Crystal & Space group & Case & Functional & Density of states within about 0.4 eV of the Fermi energy [states/eV per atom] \\
\hline
Pt2Sn3 & P63/mmc, #194 & Al_Sn (10-fold site), Al doping level: 16.7% & rev-vdW-DF2 & 0.314 \\